{"formula": "bare Co(0001) surface", "case": "Cl atom (bonded to 3 Co of the surface; one of 2 alike) of reacted Si(nPr)Cl3 (split into C3H7ClSi (on Co) and 2 × Cl (on Co)), surface concentration Γ = 1.19 nm⁻²", "xc": "r²SCAN+rVV10", "remark": "other products may be lower", "shortest adsorbate–surface Cl–Co distance [Å]": 2.32, "longest Cl–Co bond length to the surface [Å]": 2.37, "height above the topmost non-hydrogen atom of the adsorbate-free surface [Å]": 1.9}
{"formula": "initially bare TiN(100), then modified (N replaced by 2 O: 2.8 per nm²)", "case": "recoil ejection of TiO from the surface, kick along the outward normal to the group TiO as a whole, which has 3 Ti-N and 2 Ti-O bonds to the surface and whose Ti lies 1.64 Å below the highest atom, 0.71 nm² cell at 0 K, one trajectory after a recoil of 6.981 eV", "xc": "r²SCAN molecular dynamics", "sum of the sphere-projected local magnetic moments on the TiO at 13.03 fs [Bohr magnetons]": 0.00, "sum of the sphere-projected local magnetic moments on the TiO at 24.05 fs [Bohr magnetons]": 0.60, "sum of the sphere-projected local magnetic moments on the TiO at 40.03 fs [Bohr magnetons]": 0.81, "sum of the sphere-projected local magnetic moments on the TiO at 59.68 fs [Bohr magnetons]": 0.97, "sum of the sphere-projected local magnetic moments on the TiO at 84.94 fs [Bohr magnetons]": 1.07, "sum of the sphere-projected local magnetic moments on the TiO at 115.82 fs [Bohr magnetons]": 1.10}